First-principles data

compound, space group, functional, shear modulus G [GPa], elastic modulus (E) [GPa]
cubic TaCoCuAl, "F4̄3m, #216", DFT-r2SCAN, 67, 180
rhombohedral YIrH₆, "R3̄m, #166", DFT-r2SCAN, 49, 123